Relaxed structures from a DFT study of an O vacancy near the interface of HfSiO4 on Si(001)

They can include metastable forms and reference structures, such as a clean host or a free molecule. Learned potentials proposed many of the starting structures, and made any amorphous part.

A reaction's end (H6Hf19O87Si123, charge +2), relaxed in r2SCAN:
235
Lattice="10.8885 0 0 0 10.8885 0 -1.2979 0.0441 32.6726" pbc="T T T"
O 9.212 1.424 0.129
O 1.174 3.932 0.052
O 3.562 6.809 0.058
Si 0.233 5.227 0.445
Si 4.8 5.773 0.443
Si 5.617 10.25 0.48
Si 8.078 2.503 0.62
Si 7.408 8.642 0.626
Si 10.322 0.348 0.678
Si 2.248 2.879 0.736
Si 2.535 7.925 0.732
Si 9.303 4.182 1.718
Si 6.461 1.244 1.769
Si 6.425 6.869 1.797
Si 3.814 4.141 1.893
Si 3.822 9.525 1.862
Si 9.169 9.563 1.871
Si 1.012 1.408 2.036
Si 1.08 6.722 2.055
Si 5.156 2.677 3.145
Si 7.86 5.477 3.082
Si 10.528 8.162 3.212
Si 2.432 10.876 3.223
Si 7.832 0.015 3.271
Si 10.546 2.839 3.277
Si 5.097 8.139 3.283
Si 2.475 5.415 3.376
Si 6.53 4.073 4.487
Si 3.772 1.372 4.569
Si 9.194 1.413 4.589
Si 9.162 6.805 4.558
Si 1.047 9.512 4.558
Si 6.472 9.523 4.614
Si 1.047 4.089 4.674
Si 3.791 6.812 4.688
Si 10.576 0.015 5.902
Si 7.839 2.749 5.939
Si 5.181 5.409 5.93
Si 5.108 10.895 5.95
Si 2.405 2.693 5.97
Si 10.543 5.472 5.954
Si 2.387 8.18 5.97
Si 7.828 8.151 5.955
Si 1.033 1.336 7.32
Si 6.48 1.372 7.288
Si 3.786 4.073 7.285
Si 9.198 4.092 7.315
Si 1.027 6.82 7.311
Si 6.491 6.777 7.332
Si 3.747 9.537 7.328
Si 9.215 9.535 7.266
Si 2.414 5.444 8.63
Si -0.333 8.179 8.647
Si 7.842 10.88 8.625
Si -0.334 2.713 8.663
Si 5.127 2.72 8.651
Si 7.846 5.426 8.7
Si 5.108 8.149 8.671
Si 2.382 10.878 8.697
Si 9.166 1.349 10.013
Si 3.774 1.369 10.006
Si 1.056 4.089 9.987
Si 6.465 4.059 10.049
Si 3.747 6.786 10.045
Si 9.211 6.819 10.015
Si 1.01 9.503 10.041
Si 6.492 9.519 10.006
Si 2.436 2.754 11.342
Si -0.304 5.453 11.34
Si 7.789 2.666 11.41
Si 5.119 5.424 11.418
Si 2.372 8.14 11.405
Si 7.841 8.149 11.381
Si -0.383 10.862 11.363
Si 5.131 10.89 11.351
Si 1.06 1.346 12.589
Si 9.208 4.076 12.645
Si 3.79 9.517 12.687
Si 6.419 1.312 12.826
Si 3.769 4.068 12.8
Si 1.013 6.77 12.783
Si 6.496 6.796 12.769
Si 9.142 9.521 12.772
Si -0.311 2.678 13.901
Si 2.398 0.019 13.95
Si 7.851 5.336 14.098
Si -0.363 8.164 14.107
Si 5.123 8.189 14.1
Si 5.075 2.689 14.221
Si 2.424 5.457 14.152
Si 7.736 10.795 14.198
Si 9.219 1.363 15.261
Si 1.084 9.568 15.318
Si 1.038 3.987 15.359
Si 3.587 1.326 15.499
Si 3.812 6.835 15.499
Si 9.024 6.956 15.498
Si 6.501 4.018 15.571
Si 6.371 9.449 15.695
Si 10.097 5.091 16.181
Si -0.202 0.145 16.571
Si 5.542 5.827 16.719
Si 2.563 8.419 16.716
Si 8.203 2.827 16.757
Si 1.944 2.386 16.872
Si 7.185 7.545 16.935
Si 4.684 10.663 16.862
O 9.221 4.117 17.121
O 0.811 1.248 17.308
O 3.57 9.54 17.571
H 9.945 10.284 17.616
O 1.564 7.67 17.78
H 1.067 5.392 17.979
O 5.276 0.687 18.11
O 8.143 1.98 18.114
H 5.153 5.459 18.101
O 2.33 2.928 18.349
O 7.557 7.58 18.53
H 1.089 4.982 18.614
Hf 0.6 7.203 19.386
Si 4.805 1.049 19.605
O 3.177 0.68 19.676
O -0.238 0.482 19.825
O 9.844 5.9 19.836
O 4.032 7.753 19.819
O 9.953 8.59 19.77
Hf 8.872 1.724 19.949
Hf 1.546 2.112 20.034
O -0.074 3.305 20.079
O 1.363 9.193 20.098
O 5.121 2.512 20.174
O 4.325 5.093 20.228
Hf 3.355 9.539 20.197
O 7.534 0.409 20.32
O 8.358 3.654 20.388
O 1.927 6.329 20.448
Hf 8.24 7.329 20.369
Si -0.135 9.864 20.454
Si 9.74 4.42 20.635
O 5.232 10.622 20.551
Si 3.549 6.445 20.677
Si 4.286 3.67 21.009
O 2.743 3.22 21.089
O 7.649 9.028 21.297
Si 6.681 10.405 21.492
O 7.081 6.262 21.642
O 1.443 0.996 21.931
O -0.417 9.88 22.032
O 9.386 1.648 22.075
O -0.879 4.798 22.19
O 3.785 6.773 22.21
O 3.176 9.821 22.175
O 9.365 7.389 22.28
O 4.965 3.928 22.489
O 5.774 9.265 22.619
O 6.972 0.605 22.692
Si 2.705 0.399 22.82
O 3.901 1.423 22.917
Si 8.102 1.696 23.129
Si 9.742 6.073 23.165
Hf 7.434 8.017 23.216
Hf -0.129 0.379 23.344
O 7.449 3.155 23.354
Hf 6.625 5.04 23.358
Hf 4.255 8.207 23.471
O 8.336 5.954 24.011
O 5.828 6.985 23.964
O 0.138 6.216 24.099
O 2.192 8.009 24.055
O 1.885 0.108 24.188
O 8.99 1.028 24.35
Hf 4.612 2.743 24.25
O 7.905 9.204 24.625
Si 1.407 6.835 24.876
O -0.195 10.008 24.947
O 5.685 1.325 25.025
O 5.678 4.411 25.149
O 2.49 5.667 25.199
O 4.027 9.316 25.214
O 3.031 3.129 25.345
Hf 1.796 9.441 25.788
Hf 8.917 10.35 25.834
Si 2.544 4.408 26.225
O 0.991 7.68 26.191
Si 5.942 1.133 26.593
Si 4.566 9.331 26.752
O 7.483 0.716 26.902
O -1.024 1.181 26.948
O 1.082 4.308 26.931
O 5.683 8.211 27.087
O 5.097 10.787 27.146
O 5.655 2.543 27.284
Hf 5.735 4.471 27.263
O 1.193 10.614 27.254
O 3.608 4.64 27.448
O 8.993 9.164 27.397
O 3.174 9.13 27.534
Si 0.227 0.796 27.846
O 7.647 4.756 27.754
O 1.161 2.036 28.39
Si 5.818 7.686 28.649
Hf 8.421 1.128 28.691
O 5.191 6.185 28.654
Hf 0.615 4.119 28.786
O 9.583 3.224 28.887
Si 8.493 8.903 28.911
Si 8.668 4.621 29.007
O 7.403 7.693 29.017
O 3.565 0.872 29.078
O -0.901 5.628 29.067
O -0.583 0.339 29.204
O 7.853 10.286 29.444
O 5.279 3.853 29.514
Si 2.332 1.719 29.586
O 1.637 5.74 29.637
O 4.923 8.614 29.598
Hf 3.681 5.075 29.718
Hf 3.357 9.816 29.72
O 7.168 2.094 29.773
O -1.063 8.532 29.819
O 2.423 3.333 29.898
O 1.633 8.791 29.95
O 7.741 4.561 30.345
Si 6.553 3.421 30.429
Hf 0.196 7.037 30.419
O 1.595 0.679 30.6
Hf 0.201 10.118 30.758
O 3.978 5.393 31.601
O 3.843 10.283 31.597
O -0.946 6.111 31.719
H 6.52 8.285 31.924
O 6.09 3.197 31.95
O -1.061 10.808 32.034
O 0.39 8.446 32.072
H 1.655 2.217 32.319

A reaction's end (H6Hf19O87Si123, charge +2), relaxed in r2SCAN:
235
Lattice="10.8885 0 0 0 10.8885 0 -1.2979 0.0441 32.6726" pbc="T T T"
O 1.199 3.943 0.05
O 9.23 1.435 0.128
O 3.582 6.818 0.057
Si 0.248 5.229 0.449
Si 4.817 5.779 0.442
Si 5.631 10.256 0.469
Si 8.092 2.509 0.621
Si 7.428 8.653 0.621
Si 10.337 0.357 0.68
Si 2.272 2.888 0.734
Si 2.55 7.93 0.727
Si 9.32 4.188 1.719
Si 6.478 1.249 1.769
Si 6.446 6.878 1.791
Si 3.835 4.15 1.896
Si 3.84 9.533 1.857
Si 9.186 9.572 1.873
Si 1.034 1.418 2.033
Si 1.099 6.728 2.055
Si 5.181 2.689 3.147
Si 7.883 5.491 3.08
Si 10.552 8.175 3.213
Si 2.457 10.89 3.221
Si 7.853 0.027 3.273
Si 10.571 2.85 3.277
Si 5.12 8.152 3.279
Si 2.499 5.428 3.378
Si 6.557 4.087 4.488
Si 3.798 1.385 4.57
Si 9.22 1.425 4.59
Si 9.187 6.817 4.558
Si 1.074 9.525 4.557
Si 6.496 9.534 4.614
Si 1.072 4.101 4.675
Si 3.817 6.825 4.688
Si 10.607 0.031 5.903
Si 7.87 2.766 5.941
Si 5.212 5.425 5.93
Si 5.136 0.021 5.952
Si 2.434 2.708 5.973
Si 10.571 5.488 5.954
Si 2.417 8.196 5.97
Si 7.857 8.166 5.956
Si 1.065 1.351 7.324
Si 6.511 1.389 7.289
Si 3.817 4.091 7.286
Si 9.232 4.107 7.32
Si 1.054 6.838 7.309
Si 6.523 6.793 7.335
Si 3.778 9.552 7.332
Si 9.246 9.552 7.267
Si 7.876 0.011 8.626
Si 2.445 5.466 8.626
Si -0.296 2.73 8.672
Si 5.163 2.741 8.654
Si 7.883 5.446 8.704
Si -0.298 8.202 8.651
Si 5.143 8.167 8.676
Si 2.417 10.896 8.702
Si 3.813 1.389 10.009
Si 9.204 1.361 10.02
Si 1.099 4.111 9.991
Si 3.776 6.803 10.043
Si 9.25 6.84 10.019
Si 6.533 9.537 10.009
Si 6.504 4.079 10.053
Si 1.048 9.523 10.051
Si 2.481 2.778 11.348
Si -0.258 5.479 11.344
Si 5.174 0.024 11.353
Si 7.835 2.689 11.413
Si 5.152 5.451 11.413
Si 2.412 8.159 11.411
Si 7.879 8.17 11.387
Si -0.341 10.882 11.38
Si 1.09 1.391 12.6
Si 9.243 4.113 12.644
Si 3.827 9.548 12.688
Si 6.468 1.332 12.828
Si 3.823 4.087 12.807
Si 1.058 6.793 12.797
Si 6.521 6.818 12.764
Si 9.191 9.526 12.791
Si 2.438 0.058 13.945
Si -0.255 2.751 13.916
Si 7.897 5.392 14.072
Si -0.323 8.168 14.143
Si 5.167 8.224 14.099
Si 5.131 2.702 14.235
Si 2.48 5.475 14.158
Si 7.783 10.814 14.203
Si 9.301 1.376 15.242
Si 1.143 9.596 15.314
Si 1.101 4.012 15.383
Si 3.643 1.334 15.51
Si 3.868 6.858 15.497
Si 9.098 6.863 15.505
Si 6.565 4.076 15.551
Si 6.437 9.458 15.704
Si -0.444 5.286 16.524
Si -0.132 0.171 16.585
Si 8.218 2.803 16.705
Si 5.597 5.859 16.724
Si 2.623 8.447 16.709
Si 2.012 2.417 16.88
Si 7.274 7.545 16.924
Si 4.745 10.674 16.869
O 0.856 1.29 17.349
O 9.377 4.112 17.288
O 3.626 9.56 17.582
H 9.994 10.305 17.61
H 0.251 5.684 17.817
O 1.615 7.733 17.772
O 5.298 0.717 18.124
O 8.213 2.035 18.11
H 9.745 3.794 18.137
H 5.213 5.473 18.102
O 2.363 2.972 18.363
O 7.587 7.565 18.535
Hf 0.54 7.176 19.28
Si 4.78 1.043 19.611
O 3.149 0.682 19.654
O -0.287 0.457 19.826
O 3.997 7.73 19.777
O 9.926 8.563 19.767
O 9.782 5.87 19.889
Hf 8.836 1.675 19.987
Hf 1.53 2.121 19.998
O -0.139 3.304 20.007
O 1.335 9.18 20.071
Hf 3.319 9.517 20.149
O 5.091 2.498 20.201
O 4.304 5.076 20.223
O 7.481 0.375 20.305
O 1.878 6.251 20.281
O 8.324 3.619 20.42
Hf 8.217 7.308 20.389
Si -0.155 9.835 20.449
O 5.188 10.6 20.545
Si 3.48 6.418 20.609
Si 9.699 4.397 20.683
Si 4.246 3.662 21.014
O 2.7 3.214 21.091
O 7.618 9.01 21.314
Si 6.629 10.372 21.493
O 7.048 6.234 21.648
O 1.406 0.99 21.909
O -0.437 9.852 22.027
O 9.347 1.623 22.075
O 3.643 6.781 22.148
O 3.134 9.805 22.14
O 9.985 4.758 22.236
O 9.319 7.363 22.309
O 4.915 3.92 22.499
O 5.722 9.239 22.608
O 6.935 0.578 22.683
Si 2.669 0.382 22.79
O 3.866 1.404 22.908
Si 8.06 1.666 23.134
Si 9.696 6.049 23.197
Hf 7.374 7.992 23.224
Hf -0.155 0.35 23.339
O 7.409 3.125 23.35
Hf 6.583 5.011 23.359
Hf 4.178 8.178 23.43
O 5.747 6.949 23.923
O 8.282 5.928 24.03
O 0.083 6.194 24.141
O 2.132 7.99 24.051
O 1.853 0.082 24.162
Hf 4.572 2.72 24.249
O 8.957 0.997 24.344
O 7.856 9.174 24.635
Si 1.365 6.817 24.892
O -0.225 9.984 24.941
O 5.664 1.312 25.017
O 5.646 4.384 25.151
O 2.461 5.654 25.196
O 3.995 9.274 25.193
O 2.997 3.111 25.348
Hf 1.775 9.423 25.784
Hf 8.888 10.323 25.831
Si 2.522 4.396 26.226
O 0.971 7.666 26.209
Si 5.921 1.111 26.584
Si 4.543 9.299 26.729
O 7.461 0.694 26.898
O -1.046 1.165 26.94
O 1.06 4.303 26.935
O 5.662 8.182 27.071
O 5.077 10.756 27.118
O 1.182 10.617 27.233
O 5.633 2.517 27.284
Hf 5.715 4.445 27.264
O 3.591 4.626 27.444
O 8.981 9.145 27.397
O 3.154 9.113 27.52
O 7.631 4.738 27.746
Si 0.21 0.789 27.835
O 1.143 2.028 28.385
Si 5.803 7.669 28.637
Hf 8.406 1.114 28.686
O 5.178 6.167 28.651
Hf 0.6 4.109 28.79
O 9.569 3.212 28.881
Si 8.479 8.888 28.91
Si 8.655 4.61 28.998
O 7.387 7.68 29.008
O 3.552 0.861 29.059
O -0.915 5.617 29.064
O -0.594 0.326 29.194
O 7.841 10.273 29.44
O 5.267 3.836 29.513
Si 2.322 1.709 29.574
O 1.626 5.729 29.64
O 4.909 8.601 29.583
Hf 3.67 5.064 29.72
Hf 3.35 9.809 29.713
O 7.159 2.084 29.772
O -1.076 8.521 29.82
O 2.414 3.321 29.891
O 1.625 8.785 29.939
O 7.729 4.553 30.337
Si 6.545 3.411 30.428
Hf 0.189 7.032 30.416
O 1.59 0.669 30.592
Hf 0.195 10.111 30.751
O 3.981 5.387 31.598
O 3.851 10.283 31.586
O -0.949 6.11 31.72
H 6.544 8.299 31.919
O 6.092 3.194 31.952
O -1.055 10.808 32.033
O 0.397 8.441 32.067
H 1.681 2.228 32.318

A reaction's end (H6Hf19O87Si123, charge +2), relaxed in r2SCAN:
235
Lattice="10.8885 0 0 0 10.8885 0 -1.2979 0.0441 32.6726" pbc="T T T"
O 9.213 1.422 0.128
O 1.176 3.931 0.051
O 3.563 6.807 0.056
Si 0.234 5.225 0.444
Si 4.802 5.772 0.442
Si 5.619 10.249 0.48
Si 8.079 2.502 0.619
Si 7.409 8.641 0.625
Si 10.323 0.347 0.677
Si 2.25 2.878 0.735
Si 2.537 7.924 0.731
Si 9.304 4.181 1.717
Si 6.462 1.244 1.769
Si 6.426 6.868 1.797
Si 3.815 4.14 1.893
Si 3.824 9.524 1.862
Si 9.169 9.562 1.87
Si 1.014 1.407 2.035
Si 1.082 6.721 2.055
Si 5.157 2.677 3.144
Si 7.861 5.476 3.081
Si 10.529 8.161 3.212
Si 2.433 10.876 3.222
Si 7.833 0.015 3.27
Si 10.547 2.838 3.276
Si 5.098 8.139 3.283
Si 2.477 5.415 3.375
Si 6.531 4.073 4.487
Si 3.773 1.372 4.568
Si 9.196 1.413 4.589
Si 9.163 6.804 4.557
Si 1.048 9.511 4.557
Si 6.473 9.522 4.613
Si 1.048 4.089 4.673
Si 3.791 6.811 4.688
Si 10.577 0.015 5.901
Si 7.84 2.748 5.938
Si 5.182 5.409 5.929
Si 5.109 10.894 5.949
Si 2.405 2.693 5.97
Si 10.544 5.471 5.952
Si 2.388 8.179 5.969
Si 7.829 8.151 5.954
Si 1.033 1.336 7.319
Si 6.481 1.372 7.288
Si 3.786 4.073 7.285
Si 9.199 4.092 7.314
Si 1.027 6.819 7.311
Si 6.492 6.778 7.331
Si 3.747 9.537 7.327
Si 9.215 9.535 7.265
Si 2.415 5.444 8.63
Si -0.333 8.179 8.646
Si 7.842 10.88 8.625
Si -0.333 2.713 8.662
Si 5.128 2.72 8.651
Si 7.846 5.427 8.7
Si 5.108 8.149 8.671
Si 2.383 10.879 8.696
Si 9.166 1.35 10.012
Si 3.774 1.37 10.005
Si 1.056 4.089 9.987
Si 6.466 4.06 10.049
Si 3.747 6.787 10.044
Si 9.211 6.819 10.014
Si 1.011 9.504 10.041
Si 6.492 9.519 10.006
Si 2.436 2.755 11.342
Si -0.304 5.454 11.34
Si 7.79 2.667 11.41
Si 5.119 5.425 11.417
Si 2.372 8.141 11.405
Si 7.841 8.15 11.381
Si -0.383 10.863 11.362
Si 5.131 10.891 11.351
Si 1.061 1.347 12.59
Si 9.208 4.077 12.645
Si 3.791 9.518 12.687
Si 6.419 1.313 12.825
Si 3.769 4.069 12.799
Si 1.012 6.771 12.782
Si 6.496 6.796 12.768
Si 9.143 9.523 12.771
Si -0.31 2.679 13.902
Si 2.398 0.019 13.951
Si 7.851 5.336 14.097
Si -0.363 8.166 14.106
Si 5.124 8.19 14.1
Si 5.075 2.69 14.22
Si 2.424 5.458 14.152
Si 7.736 10.795 14.198
Si 9.219 1.363 15.262
Si 1.084 9.568 15.318
Si 1.038 3.989 15.36
Si 3.587 1.328 15.5
Si 3.812 6.836 15.498
Si 9.023 6.958 15.496
Si 6.501 4.019 15.57
Si 6.372 9.449 15.694
Si 10.095 5.092 16.18
Si -0.202 0.146 16.572
Si 5.541 5.827 16.718
Si 2.563 8.42 16.716
Si 8.203 2.827 16.757
Si 1.944 2.387 16.873
Si 7.185 7.545 16.935
Si 4.684 10.663 16.862
O 9.22 4.118 17.119
O 0.812 1.248 17.311
O 3.57 9.541 17.571
H 9.944 10.284 17.616
O 1.564 7.674 17.782
H 1.023 5.377 17.983
O 5.278 0.688 18.109
O 8.145 1.98 18.115
H 5.151 5.458 18.099
O 2.33 2.93 18.349
O 7.559 7.579 18.53
H 1.157 4.998 18.624
Hf 0.601 7.201 19.387
Si 4.806 1.048 19.605
O 3.177 0.68 19.674
O -0.238 0.48 19.826
O 9.845 5.898 19.835
O 4.033 7.752 19.818
O 9.954 8.588 19.771
Hf 8.873 1.724 19.95
Hf 1.546 2.109 20.034
O -0.075 3.3 20.082
O 1.364 9.192 20.1
O 5.121 2.511 20.174
O 4.325 5.091 20.227
Hf 3.355 9.538 20.197
O 7.534 0.409 20.32
O 8.359 3.654 20.389
O 1.929 6.327 20.448
Hf 8.241 7.328 20.369
Si -0.135 9.863 20.455
Si 9.742 4.419 20.636
O 5.232 10.621 20.551
Si 3.551 6.443 20.676
Si 4.285 3.669 21.01
O 2.742 3.218 21.089
O 7.649 9.027 21.296
Si 6.681 10.404 21.492
O 7.081 6.261 21.642
O 1.444 0.994 21.93
O -0.417 9.879 22.033
O 9.386 1.646 22.076
O -0.876 4.797 22.19
O 3.788 6.772 22.209
O 3.178 9.819 22.176
O 9.365 7.387 22.28
O 4.965 3.927 22.489
O 5.774 9.263 22.619
O 6.973 0.603 22.693
Si 2.706 0.398 22.82
O 3.902 1.423 22.916
Si 8.102 1.694 23.129
Si 9.742 6.072 23.165
Hf 7.434 8.015 23.215
Hf -0.129 0.378 23.344
O 7.448 3.153 23.355
Hf 6.625 5.038 23.358
Hf 4.255 8.206 23.471
O 8.335 5.952 24.01
O 5.828 6.984 23.964
O 0.136 6.216 24.103
O 2.192 8.007 24.054
O 1.886 0.108 24.188
Hf 4.613 2.742 24.25
O 8.99 1.027 24.35
O 7.907 9.202 24.624
Si 1.407 6.834 24.877
O -0.194 10.007 24.947
O 5.685 1.323 25.024
O 5.678 4.41 25.149
O 2.49 5.665 25.198
O 4.028 9.313 25.214
O 3.033 3.127 25.345
Hf 1.798 9.44 25.788
Hf 8.918 10.348 25.834
Si 2.545 4.406 26.225
O 0.994 7.679 26.192
Si 5.944 1.132 26.592
Si 4.567 9.329 26.752
O 7.484 0.714 26.902
O -1.022 1.18 26.948
O 1.083 4.307 26.932
O 5.685 8.21 27.087
O 5.098 10.785 27.146
O 5.657 2.542 27.282
Hf 5.736 4.469 27.262
O 1.196 10.615 27.252
O 3.61 4.639 27.448
O 8.994 9.162 27.397
O 3.175 9.129 27.535
Si 0.229 0.795 27.846
O 7.648 4.755 27.753
O 1.162 2.035 28.391
Si 5.82 7.685 28.649
Hf 8.423 1.126 28.691
O 5.192 6.184 28.654
Hf 0.617 4.117 28.786
O 9.584 3.222 28.886
Si 8.494 8.901 28.91
Si 8.67 4.619 29.006
O 7.404 7.691 29.017
O 3.567 0.87 29.078
O -0.9 5.626 29.067
O -0.58 0.336 29.203
O 7.855 10.284 29.443
O 5.281 3.851 29.513
Si 2.334 1.718 29.587
O 1.638 5.738 29.637
O 4.924 8.613 29.598
Hf 3.683 5.074 29.718
Hf 3.358 9.814 29.72
O 7.169 2.092 29.772
O -1.061 8.53 29.818
O 2.425 3.332 29.898
O 1.634 8.789 29.95
O 7.743 4.558 30.344
Si 6.554 3.418 30.428
Hf 0.197 7.036 30.419
O 1.597 0.677 30.6
Hf 0.203 10.116 30.757
O 3.98 5.391 31.6
O 3.844 10.281 31.597
O -0.945 6.11 31.718
O 6.09 3.194 31.949
H 6.52 8.284 31.923
O -1.061 10.806 32.033
O 0.391 8.444 32.072
H 1.657 2.216 32.319

A reaction's end (H6Hf19O87Si123, charge +2), relaxed in HSE06:
235
Lattice="10.8885 0 0 0 10.8885 0 -1.2979 0.0441 32.6726" pbc="T T T"
O 1.198 3.957 0.09
O 3.591 6.831 0.085
O 9.241 1.447 0.153
Si 0.244 5.238 0.481
Si 4.818 5.788 0.464
Si 5.63 10.268 0.494
Si 8.098 2.515 0.635
Si 10.342 0.368 0.707
Si 2.552 7.937 0.745
Si 7.428 8.674 0.655
Si 2.273 2.904 0.763
Si 9.319 4.199 1.739
Si 6.484 1.262 1.786
Si 6.449 6.891 1.81
Si 3.838 4.166 1.922
Si 3.841 9.543 1.876
Si 9.187 9.592 1.904
Si 1.038 1.431 2.057
Si 1.101 6.744 2.077
Si 7.889 5.509 3.097
Si 2.466 0.017 3.24
Si 5.191 2.706 3.164
Si 10.558 8.194 3.234
Si 7.857 0.049 3.296
Si 10.575 2.867 3.295
Si 5.126 8.167 3.294
Si 2.505 5.448 3.399
Si 6.566 4.107 4.503
Si 3.807 1.403 4.584
Si 9.227 1.447 4.609
Si 9.193 6.836 4.573
Si 1.083 9.545 4.574
Si 6.5 9.551 4.629
Si 1.077 4.12 4.691
Si 3.824 6.845 4.705
Si 10.618 0.055 5.916
Si 5.223 5.448 5.942
Si 5.147 0.043 5.964
Si 2.445 2.73 5.983
Si 7.881 2.792 5.956
Si 10.579 5.51 5.965
Si 2.428 8.22 5.984
Si 7.866 8.188 5.968
Si 1.077 1.375 7.335
Si 6.523 1.413 7.296
Si 3.828 4.114 7.293
Si 9.241 4.136 7.334
Si 6.534 6.817 7.345
Si 1.064 6.86 7.316
Si 3.79 9.577 7.343
Si 9.258 9.575 7.274
Si 7.892 0.039 8.629
Si 2.457 5.493 8.628
Si 2.433 0.035 8.712
Si -0.283 2.759 8.677
Si 5.179 2.769 8.657
Si 7.894 5.477 8.717
Si -0.282 8.228 8.654
Si 5.157 8.195 8.683
Si 3.832 1.419 10.012
Si 9.218 1.392 10.02
Si 1.113 4.14 9.993
Si 3.788 6.83 10.042
Si 9.266 6.876 10.024
Si 6.551 9.567 10.01
Si 6.515 4.106 10.061
Si 1.063 9.548 10.054
Si 2.501 2.811 11.345
Si -0.245 5.509 11.34
Si -0.322 0.027 11.373
Si 5.201 0.06 11.352
Si 7.853 2.719 11.416
Si 5.159 5.48 11.412
Si 2.43 8.187 11.411
Si 7.903 8.214 11.392
Si 1.113 1.42 12.588
Si 9.261 4.143 12.643
Si 6.546 6.844 12.743
Si 3.853 9.581 12.676
Si 6.49 1.367 12.837
Si 3.831 4.118 12.813
Si 1.07 6.821 12.791
Si 9.21 9.586 12.795
Si 2.468 0.095 13.931
Si -0.231 2.774 13.903
Si 7.9 5.418 14.059
Si -0.305 8.21 14.12
Si 5.208 8.26 14.069
Si 5.153 2.744 14.235
Si 2.472 5.495 14.162
Si 7.829 10.886 14.229
Si 9.325 1.48 15.291
Si 1.166 9.635 15.289
Si 1.088 4.029 15.397
Si 3.903 6.889 15.44
Si 3.667 1.368 15.504
Si 9.125 6.896 15.457
Si 6.601 4.088 15.556
Si 6.477 9.487 15.683
Si -0.54 5.242 16.505
Si -0.103 0.209 16.565
Si 2.693 8.493 16.641
Si 5.616 5.889 16.676
Si 8.32 2.968 16.794
Si 4.789 10.699 16.842
Si 2.022 2.434 16.878
Si 7.305 7.553 16.877
O 9.286 4.268 17.325
O 0.907 1.276 17.379
O 3.682 9.574 17.553
H 10.019 10.307 17.561
H 0.242 5.793 17.735
O 1.738 7.767 17.753
O 5.334 0.708 18.123
O 8.198 2.046 18.107
H 5.212 5.539 18.06
O 2.371 2.99 18.363
O 7.632 7.516 18.501
H 9.357 5.226 18.864
Hf 0.637 7.171 19.169
O 3.174 0.659 19.628
Si 4.804 1.02 19.6
O 9.658 5.611 19.731
O -0.334 0.329 19.793
O 4.014 7.702 19.813
O 9.964 8.421 19.774
Hf 8.829 1.575 19.922
Hf 1.567 2.077 19.966
O 1.347 9.132 20.036
O -0.142 3.147 20.136
Hf 3.33 9.494 20.11
O 5.106 2.468 20.205
O 4.317 5.046 20.239
O 1.887 6.211 20.233
O 7.454 0.316 20.292
Hf 8.155 7.312 20.385
Si -0.154 9.739 20.439
O 8.28 3.479 20.502
O 5.176 10.573 20.543
Si 3.481 6.381 20.616
Si 9.669 4.182 20.76
Si 4.256 3.625 21.013
O 2.716 3.17 21.082
O 7.589 8.979 21.3
Si 6.606 10.35 21.495
O 7.03 6.21 21.636
O 1.401 0.928 21.872
O -0.424 9.765 22.014
O 9.348 1.541 22.061
O 3.135 9.767 22.111
O 10.003 4.768 22.204
O 3.604 6.736 22.159
O 9.303 7.311 22.242
O 4.919 3.872 22.503
O 5.718 9.214 22.61
O 6.924 0.559 22.673
Si 2.653 0.335 22.767
O 3.835 1.367 22.922
Si 8.067 1.631 23.116
Si 9.684 6.043 23.177
Hf 7.349 7.958 23.224
Hf -0.17 0.291 23.307
O 7.449 3.103 23.343
Hf 6.574 4.959 23.367
Hf 4.153 8.151 23.421
O 5.732 6.919 23.906
O 8.276 5.915 24.005
O 1.832 0.031 24.13
O 0.067 6.193 24.114
O 2.123 7.963 24.054
O 8.952 0.958 24.33
Hf 4.528 2.691 24.255
O 7.876 9.125 24.625
Si 1.345 6.797 24.889
O -0.241 9.961 24.936
O 5.643 1.307 25.019
O 5.638 4.348 25.139
O 2.425 5.628 25.197
O 3.979 9.236 25.19
O 2.968 3.098 25.36
Hf 1.753 9.405 25.78
Hf 8.876 10.3 25.83
Si 2.501 4.382 26.238
O 0.943 7.647 26.196
Si 5.906 1.092 26.582
Si 4.513 9.283 26.731
O 7.441 0.664 26.896
O 9.816 1.145 26.95
O 1.05 4.29 26.955
O 5.629 8.168 27.079
O 5.05 10.742 27.101
O 1.161 10.627 27.204
O 5.63 2.497 27.284
Hf 5.701 4.423 27.281
O 3.584 4.618 27.441
O 8.967 9.136 27.406
O 3.122 9.11 27.512
O 7.617 4.727 27.75
Si 0.192 0.778 27.837
O 1.121 2.015 28.397
Si 5.778 7.659 28.643
Hf 8.392 1.099 28.685
O 5.158 6.156 28.661
Hf 0.583 4.097 28.806
O 9.554 3.201 28.878
Si 8.465 8.879 28.918
Si 8.641 4.595 28.999
O 7.361 7.682 29.008
O 3.526 0.848 29.072
O -0.928 5.597 29.079
O -0.606 0.311 29.195
O 7.834 10.263 29.447
O 5.261 3.831 29.518
Si 2.298 1.696 29.584
O 4.882 8.589 29.583
Hf 3.655 5.051 29.744
O 1.609 5.714 29.66
Hf 3.338 9.807 29.748
O 7.149 2.077 29.767
O -1.095 8.508 29.832
O 2.398 3.308 29.89
O 1.609 8.794 29.952
O 7.719 4.541 30.335
Si 6.54 3.399 30.432
Hf 0.171 7.023 30.438
O 1.571 0.664 30.606
Hf 0.173 10.105 30.767
O 3.962 5.383 31.615
O 3.851 10.285 31.609
O -0.955 6.108 31.745
O 6.1 3.186 31.957
H 6.548 8.327 31.954
O 0.4 8.434 32.076
O -1.056 10.804 32.064
H 1.673 2.252 32.335
